Computed values

At the r2SCAN level, Na2Nb2(P2O7)3 in P63/m shows a per-atom electron population of the occupied Nb(4d) states of 2.5, a band center ε_4d − E_VBM of occupied Nb states of -4.83 eV, a per-atom electron population of the occupied P(3p) states of 1.1, a band center ε_3p − E_VBM of occupied P states of -5.25 eV, a per-atom electron population of the occupied O(2p) states of 5.0 and a band center ε_2p − E_VBM of occupied O states of -2.89 eV.

At the r2SCAN level, Pt2Zn in C2/m shows a per-atom electron population of the occupied Pt(5d) states of 9.1, a DOS-weighted average of E − EF over occupied Pt 5d states of -3.24 eV, a per-atom electron population of the occupied Zn(3d) states of 10 and a DOS-weighted average of E − EF over occupied Zn 3d states of -7.19 eV.

According to r²SCAN+rVV10, C14H4N2O8Zn2 in P4_2/mnm has a per-atom electron population of the occupied Zn(3d) states of 9.9, a band center ε_3d − E_VBM of occupied Zn states of -3.75 eV, a per-atom electron population of the occupied C(2p) states of 2.5, a band center ε_2p − E_VBM of occupied C states of -5.32 eV, a per-atom electron population of the occupied O(2p) states of 4.8 and a band center ε_2p − E_VBM of occupied O states of -2.84 eV.

At the r2SCAN level, CrMn2CoN in P4/mmm shows a per-atom electron population of the occupied Cr(3d) states of 4.8, a DOS-weighted average of E − EF over occupied Cr 3d states of -2.59 eV, a per-atom electron population of the occupied Mn(3d) states of 5.5, a DOS-weighted average of E − EF over occupied Mn 3d states of -3.02 eV, a per-atom electron population of the occupied Co(3d) states of 7.7 and a DOS-weighted average of E − EF over occupied Co 3d states of -2.54 eV.

At the r2SCAN level, Sr2Cu3AuGe4 in P-4m2 shows a per-atom electron population of the occupied Ge(4p) states of 3.3 and a DOS-weighted average of E − EF over occupied Ge 4p states of -2.85 eV.

According to r2SCAN, BaPt3In4 in R-3m has a per-atom electron population of the occupied Ba(5p) states of 6.0, a DOS-weighted average of E − EF over occupied Ba 5p states of -13.49 eV, a per-atom electron population of the occupied Pt(5d) states of 9.2, a DOS-weighted average of E − EF over occupied Pt 5d states of -3.10 eV, a per-atom electron population of the occupied In(5s) states of 1.2 and a DOS-weighted average of E − EF over occupied In 5s states of -5.63 eV.

According to r²SCAN+rVV10, Cs2GeOSeS in C2/m has a per-atom electron population of the occupied O(2p) states of 5.0, a band center ε_2p − E_VBM of occupied O states of -3.25 eV, a per-atom electron population of the occupied Se(4p) states of 4.9, a band center ε_4p − E_VBM of occupied Se states of -0.88 eV, a per-atom electron population of the occupied S(3p) states of 4.9 and a band center ε_3p − E_VBM of occupied S states of -1.13 eV.

At the r²SCAN+U+rVV10 level, TlFeScCl6 in C2 shows a per-atom electron population of the occupied Tl(6s) states of 2.0, a band center ε_6s − E_VBM of occupied Tl states of -3.17 eV, a per-atom electron population of the occupied Tl(6p) states of 0.7, a per-atom electron population of the occupied Fe(3d) states of 6.2, a band center ε_3d − E_VBM of occupied Fe states of -3.45 eV and a per-atom electron population of the occupied Sc(3d) states of 1.5.

At the r2SCAN level, La6Rh3Pd in P2_1/m shows a per-atom electron population of the occupied La(5d) states of 2.0, a DOS-weighted average of E − EF over occupied La 5d states of -1.99 eV, a per-atom electron population of the occupied La(4f) states of 0.2, a DOS-weighted average of E − EF over occupied La 4f states of -2.21 eV, a per-atom electron population of the occupied Rh(4d) states of 8.3 and a DOS-weighted average of E − EF over occupied Rh 4d states of -2.72 eV.

At the r²SCAN+U level, CsNpI4 in C2/c shows a per-atom electron population of the occupied Cs(5p) states of 6.0, a band center ε_5p − E_VBM of occupied Cs states of -7.90 eV, a per-atom electron population of the occupied Np(6d) states of 1.8, a per-atom electron population of the occupied Np(5f) states of 4.2, a band center ε_5f − E_VBM of occupied Np states of -0.67 eV and a per-atom electron population of the occupied I(5p) states of 5.4.

According to r2SCAN, Ba2ScTeO6 in Fm-3m has a per-atom electron population of the occupied Ba(5p) states of 5.9, a DOS-weighted average of E − EF over occupied Ba 5p states of -13.15 eV, a per-atom electron population of the occupied Sc(3d) states of 1.2, a DOS-weighted average of E − EF over occupied Sc 3d states of -4.93 eV, a per-atom electron population of the occupied Te(5s) states of 1.2 and a DOS-weighted average of E − EF over occupied Te 5s states of -10.00 eV.

At the r2SCAN level, Sc2(TeO3)3 in P63/m shows a per-atom electron population of the occupied O(2p) states of 5.0 and a band center ε_2p − E_VBM of occupied O states of -1.90 eV.

According to r²SCAN+rVV10, MgGaBr3 in Pnma has a per-atom electron population of the occupied Ga(4s) states of 1.9, a band center ε_4s − E_VBM of occupied Ga states of -3.03 eV, a per-atom electron population of the occupied Ga(4p) states of 1.0, a per-atom electron population of the occupied Br(4p) states of 5.6 and a band center ε_4p − E_VBM of occupied Br states of -2.58 eV.

At the r²SCAN+rVV10 level, Rb3CuSe2 in R-3c shows a per-atom electron population of the occupied Rb(4p) states of 6.0, a band center ε_4p − E_VBM of occupied Rb states of -11.00 eV, a per-atom electron population of the occupied Cu(3d) states of 9.8, a band center ε_3d − E_VBM of occupied Cu states of -1.29 eV, a per-atom electron population of the occupied Se(4p) states of 5.3 and a band center ε_4p − E_VBM of occupied Se states of -1.30 eV.

According to r2SCAN, Er3Pt4 in R-3 has a per-atom electron population of the occupied Er(5d) states of 2.0, a DOS-weighted average of E − EF over occupied Er 5d states of -3.30 eV, a per-atom electron population of the occupied Pt(5d) states of 9.0 and a DOS-weighted average of E − EF over occupied Pt 5d states of -3.36 eV.

According to r2SCAN, BaScOsO6 in P312 has a per-atom electron population of the occupied O(2p) states of 4.9 and a DOS-weighted average of E − EF over occupied O 2p states of -3.69 eV.

According to r²SCAN+rVV10, Tl2Pu2HfSe6 in C2/m has a per-atom electron population of the occupied Hf(5d) states of 2.6, a per-atom electron population of the occupied Se(4p) states of 4.5 and a band center ε_4p − E_VBM of occupied Se states of -2.83 eV.

At the r²SCAN+rVV10 level, Ba5P2OSe in Cmc2_1 shows a per-atom electron population of the occupied Ba(5p) states of 5.9, a band center ε_5p − E_VBM of occupied Ba states of -13.15 eV, a per-atom electron population of the occupied P(3p) states of 4.9, a band center ε_3p − E_VBM of occupied P states of -0.84 eV, a per-atom electron population of the occupied O(2p) states of 5.2 and a band center ε_2p − E_VBM of occupied O states of -2.84 eV.

At the r2SCAN level, Y2Ru2Al in Cmce shows a per-atom electron population of the occupied Y(4d) states of 1.9, a DOS-weighted average of E − EF over occupied Y 4d states of -2.04 eV, a per-atom electron population of the occupied Ru(4d) states of 7.6, a DOS-weighted average of E − EF over occupied Ru 4d states of -1.76 eV, a per-atom electron population of the occupied Al(3p) states of 2.0 and a DOS-weighted average of E − EF over occupied Al 3p states of -2.74 eV.

At the r²SCAN+U level, YAcFe2O6 in Cm shows a per-atom electron population of the occupied Ac(5f) states of 0.5, a band center ε_5f − E_VBM of occupied Ac states of -2.78 eV, a per-atom electron population of the occupied O(2p) states of 5.0 and a band center ε_2p − E_VBM of occupied O states of -2.59 eV.

According to r2SCAN, LiSn in P2/m has a per-atom electron population of the occupied Sn(5s) states of 1.6, a DOS-weighted average of E − EF over occupied Sn 5s states of -7.13 eV, a per-atom electron population of the occupied Sn(5p) states of 3.0 and a DOS-weighted average of E − EF over occupied Sn 5p states of -2.65 eV.

According to r²SCAN+rVV10, Pt2GeBi3 in Pm has a per-atom electron population of the occupied Bi(6s) states of 1.8, a DOS-weighted average of E − EF over occupied Bi 6s states of -11.15 eV, a per-atom electron population of the occupied Bi(6p) states of 3.1 and a DOS-weighted average of E − EF over occupied Bi 6p states of -3.23 eV.

At the r2SCAN level, IrAuSb4 in P2_1/c shows a per-atom electron population of the occupied Sb(5p) states of 3.3 and a DOS-weighted average of E − EF over occupied Sb 5p states of -3.22 eV.

According to r2SCAN, Pt2SnSb in P-6m2 has a per-atom electron population of the occupied Sb(5s) states of 1.7, a DOS-weighted average of E − EF over occupied Sb 5s states of -9.86 eV, a per-atom electron population of the occupied Sb(5p) states of 3.2 and a DOS-weighted average of E − EF over occupied Sb 5p states of -4.23 eV.